Simulation summary

r²SCAN+rVV10 predicts that Ga2AsP(100) (P-4m2) [zincblende (110)] covered by AlGaAs2(100) (P-4m2) [zincblende (110)] has a work of separation W_sep of 2.07 J/m^2, a shortest distance across the interface of 2.37 Å and a dipole-induced potential shift at the interface of -0.106 eV.